Computed values

Crystal & Case & Theory & Remark & Thermochemical threshold at 0 K [eV] \\
\hline
the gas-phase dissociative ionization e⁻ + SnMe3(acac) → SnMe3 + acac⁺ (rearranged) + 2 e⁻ & acac: acetylacetonato & r2SCAN-D4//ωB97X-D3(BJ) & not checked against measurements & 11.58 \\
gas-phase dissociative electron attachment e⁻ + MgH(OiPr) → Mg(OiPr) + H⁻ & - & CCSD(T)//ωB97X-D3(BJ) & not checked against measurements & 2.24 \\
dissociative ionization of gaseous GeF(NH2) by electron impact to give GeF + NH2⁺ + 2 e⁻ & - & CCSD(T)//ωB97X-D3(BJ) & not checked against measurements & 15.03 \\
gas-phase dissociative ionization e⁻ + tBuF → CH3CFCH3 + CH3⁺ + 2 e⁻ & parent molecule: tert-butyl fluoride & ωB97M-V//ωB97X-D3(BJ) & - & 13.56 \\
gas-phase dissociative electron attachment e⁻ + Ge(CH2tBu)Cl3 → GeCl3 + CH2tBu⁻ & - & ωB97M-V//ωB97X-D3(BJ) & not checked against measurements & 3.17 \\
gas-phase dissociative ionization e⁻ + Rh(C5Me5)(CO) → Rh(CO)⁺ + C5Me5 + 2 e⁻ & - & PBE0-D3(BJ)//ωB97X-D3(BJ) & not checked against measurements; a ground state's spin is unsure & 10.63 \\
dissociative electron attachment to gas-phase PbI3 yielding PbI2⁻ + I & - & CCSD(T)//ωB97X-D3(BJ) & not checked against measurements & -1.48 \\
the gas-phase ion-pair formation e⁻ + Si(OMe)3 → Si(OMe)2⁺ + OCH3⁻ + e⁻ & - & ωB97M-V//ωB97X-D3(BJ) & not checked against measurements & 9.74 \\
dissociative electron attachment to gas-phase Mo(OH)3 forming OH⁻ and Mo(OH)2 & - & PBE0-D3(BJ)//ωB97X-D3(BJ) & not checked against measurements & 2.77 \\
electron-induced heterolytic cleavage of gas-phase AlH into the Al cation and the H anion & - & PBE0-D3(BJ)//ωB97X-D3(BJ) & not checked against measurements & 8.38 \\
dissociative attachment process e + SeBr(NH2) → Br⁻ + Se(NH2) in the gas phase & - & ωB97M-V//ωB97X-D3(BJ) & not checked against measurements & -1.24 \\
dissociative attachment process e + SiCl3(NiPr2) → Cl⁻ + SiCl2(NiPr2) in the gas phase & - & PBE0-D3(BJ)//ωB97X-D3(BJ) & not checked against measurements & 1.12 \\
gas-phase dissociative ionization e⁻ + Hguan → guan + H⁺ + 2 e⁻ & parent molecule: N,N'-diisopropyl-N'',N''-dimethylguanidine, guan: the neutral radical of the N,N'-diisopropyl-2-dimethylamidoguanidinato ligand & B2GP-PLYP-D3(BJ)//ωB97X-D3(BJ) & this method's mean absolute error is over its lab check's limit & 17.73 \\
the gas-phase dissociative electron attachment e⁻ + BMe2(OSiMe3) → BMe2⁻ + OSiMe3 & - & B2GP-PLYP-D3(BJ)//ωB97X-D3(BJ) & not checked against measurements & 6.49 \\
gas-phase dissociative electron attachment e⁻ + SiCl3(NEtMe) → SiCl2(NEtMe)⁻ + Cl & - & PBE0-D3(BJ)//ωB97X-D3(BJ) & not checked against measurements & 2.46 \\
gas-phase dissociative electron attachment e⁻ + Hdmae → (CH3)2NCH2CH2⁻ + OH & parent molecule: 2-dimethylaminoethanol & ωB97M-V//ωB97X-D3(BJ) & not checked against measurements & 3.85 \\
gas-phase ion-pair formation e⁻ + TiCpBr3 → TiCpBr2⁺ + Br⁻ + e⁻ & - & B2GP-PLYP-D3(BJ)//ωB97X-D3(BJ) & not checked against measurements & 7.41 \\
gas-phase dissociative electron attachment e⁻ + MgCl(NMe2) → Mg(NMe2) + Cl⁻ & - & B2GP-PLYP-D3(BJ)//ωB97X-D3(BJ) & not checked against measurements & 1.25 \\
the gas-phase dissociative electron attachment e⁻ + TeCl(OiPr) → TeCl + OiPr⁻ & - & PBE0-D3(BJ)//ωB97X-D3(BJ) & not checked against measurements & 0.56 \\
gas-phase dissociative ionization e⁻ + SbH2Me → SbHMe⁺ + H + 2 e⁻ & - & ωB97M-V//ωB97X-D3(BJ) & not checked against measurements & 10.77 \\
the gas-phase dissociative ionization e⁻ + CrO(OH) → CrO + OH⁺ + 2 e⁻ & - & CCSD(T)//ωB97X-D3(BJ) & not checked against measurements; some of this molecule's thresholds have a large triples correction & 17.75 \\
electron-induced dipolar dissociation of gaseous CrOF2 into O⁻ and CrF2⁺ & - & CCSD(T)//ωB97X-D3(BJ) & not checked against measurements; some of this molecule's thresholds have a large triples correction & 13.59 \\
electron-induced dipolar dissociation of gaseous Ga(O)H into O⁻ and GaH⁺ & - & B2GP-PLYP-D3(BJ)//ωB97X-D3(BJ) & not checked against measurements & 11.43 \\
gas-phase dissociative ionization e⁻ + RuCpMe → RuMe⁺ + Cp + 2 e⁻ & - & PBE0-D3(BJ)//ωB97X-D3(BJ) & not checked against measurements; a ground state's spin is unsure & 11.19 \\
dissociative attachment process e + NiOCl → O⁻ + NiCl in the gas phase & - & B2GP-PLYP-D3(BJ)//ωB97X-D3(BJ) & not checked against measurements; spin-contaminated; an electronic state is unsure & 2.24 \\
gas-phase ion-pair formation e⁻ + InMe(NMe3) → In(NMe3)⁺ + CH3⁻ + e⁻ & - & B2GP-PLYP-D3(BJ)//ωB97X-D3(BJ) & not checked against measurements & 6.94 \\
dissociative electron attachment to gas-phase HfCl3(NSi2H6) forming NSi2H6⁻ and HfCl3 & - & ωB97M-V//ωB97X-D3(BJ) & not checked against measurements & 2.04 \\
gas-phase dissociative electron attachment e⁻ + Mo(NtBu)2(OH) → Mo(NtBu)2 + OH⁻ & - & r2SCAN-D4//ωB97X-D3(BJ) & not checked against measurements; a ground state's spin is unsure & 3.17 \\
the gas-phase dissociative electron attachment e⁻ + NEtMe2 → CH2NMe2 + CH3⁻ & parent molecule: ethyldimethylamine & r2SCAN-D4//ωB97X-D3(BJ) & not checked against measurements & 3.19 \\
dissociative ionization of gaseous Mo(C4H6)(CO)4 by electron impact to give Mo(C4H6)(CO)3 + CO⁺ + 2 e⁻ & ligand: butadiene & B2GP-PLYP-D3(BJ)//ωB97X-D3(BJ) & not checked against measurements & 15.45 \\
gas-phase dissociative ionization e⁻ + SnCl2(OEt) → SnCl(OEt) + Cl⁺ + 2 e⁻ & - & B2GP-PLYP-D3(BJ)//ωB97X-D3(BJ) & not checked against measurements & 14.58 \\
the gas-phase dissociative ionization e⁻ + SnMe2(OH)2 → SnMe2(OH)⁺ + OH + 2 e⁻ & - & CCSD(T)//ωB97X-D3(BJ) & not checked against measurements & 10.79 \\